{"formula": "Li₂TaNbO₆", "sg": "R3", "case": "tantalum-on-niobium antisite defect (TaNb)", "xc": "r2SCAN with HSE06 band edges", "remark": "further charges may be stable; Its formation energy is below zero at every Fermi level, so either the crystal takes up this defect in bulk, or a competing phase that would limit it isn't listed", "ZPL (e⁻ capture at q = +4) [eV]": 4.18, "structural relaxation energy after a defect of charge +4 captures an electron [eV]": 3.40}
{"formula": "MgBeS₂", "sg": "I-42d", "case": "thulium-for-magnesium substitution (TmMg)", "xc": "r2SCAN with HSE06 band edges", "remark": "further charges may be stable", "ZPL position for hole capture by a center of charge 0 [eV]": 3.63, "relaxation energy for hole capture in charge state 0 [eV]": 0.32, "mean energy of the phonons coupled to hole capture by a centre of charge 0 [meV]": 42, "ΔE_b (classical, nonradiative hole capture, q = 0) [eV]": 8.47, "peak emission energy E_em for hole capture at charge 0 (if radiative) [eV]": 3.31, "photoluminescence linewidth at 300 K for recombination of a valence-band hole with the defect in charge state 0 [eV]": 0.33}